Simulation summary

According to SevenNet-l3i5+D3(BJ) (machine-learned potential), Cd$_{3}$Mg$_{4}$S$_{4}$Se$_{3}$ [#160] (remark: without LO-TO splitting) has a highest Γ-point phonon frequency of 368 cm-1.